crystal  symmetry  case  theory  remark  result
MoSSe bilayer (SMoSe/SeMoS from the bottom) at the half-way registry between AbA BcB and AbA CaC  -  compressive normal stress of 1 GPa across the layers, letters run bottom to top, capital letters denote anions  optB86b-vdW  not checked against measurements; sensitive to the choice of valence shells  energy (enthalpy) relative to AbA BcB stacking 20.88 meV per unit cell; interlayer spacing between the facing atomic planes 3.210 Å
wurtzite GaN  P63mc  Fe-Mg pair (Fe_Ga–Mg_Ga), charge 0, Cs symmetry, local vibrational mode: the 2nd highest of 3, in a phonon gap  RPBE at r2SCAN's lattice  its lab check passed, but had no case like this  harmonic wavenumber 364 cm-1
Mo  Im-3m  adsorbed atomic Si on the (110) surface, unreconstructed, with the step along [1-11], on the vicinal (5 4 -1) surface with terraces 11.5 Å wide, one Si per 8.1 Å of step, with Si at the step, bonded to 2 Mo of the step's foot, 1 Mo of the terrace and 1 Mo of the step's edge  RPBE on rescaled PBEsol geometries  not checked against measurements  energy relative to its best terrace site -0.69 eV
GaAl3P4  P-43m  interstitial Mg, an ordered alloy  DD-RSH-CAM  -  distance from the Mg atom to its nearest neighbour, P (charge +2) 2.42 Å; distance from the Mg atom to its nearest neighbour, P (charge 0) 2.40 Å
cubic CdTe  F-43m  interstitial Ag at the Te core of the Frank partial of interstitial type, b = 1/3⟨111⟩, line direction ⟨110⟩, stacking fault on (111), lowest-energy core structure found, one defect per 18.5 Å of dislocation line  r²SCAN  this method missed its lab check in Si; the clean core has a lower form, which was corrected for; includes the potential of a charged line, which depends on the cell  binding energy to the dislocation (positive if they attract, charge +1) 0.69 eV
orthorhombic IrSi  Pnma  Fe interstitial defect  optB86b-vdW on r2SCAN geometries  not checked against measurements  solution energy (against bulk Fe) 1.03 eV
B–N bond cleavage in B(NH2)(OH)–NHB(NH2)2 (cluster model of BN) by aqueous HF  -  microsolvated by 3 extra waters, 1 mol/L etchant, associative route  PBE0-D3(BJ)/SMD//B3LYP-D4  this method missed its lab check; in ωB97M-V/SMD it lies below a neighboring minimum, so is no barrier from that side  Gibbs energy of the second transition state relative to the separated reactants (H transfer, 25 °C) 2.1 kJ/mol; Gibbs energy of the third transition state relative to the separated reactants (H transfer, 25 °C) 2.5 kJ/mol
rhombohedral ZnInGaO4  R3m  B substituting for O, site: O, ordered, coordinated by 3 Ga + 1 Zn, charge +3, B relaxed off the lattice site, akin to an interstitial adjacent to a vacancy  r2SCAN + T-matrix  not checked against measurements; the defect's scattering is probably a little low; a charged defect's resonance can depend on the cell's size; the real, disordered material conducts heat much less well; its structure depends on the supercell's size  lowest resonant phonon-scattering frequency (sharp or broad, from the scattering phase shifts) 2.4 THz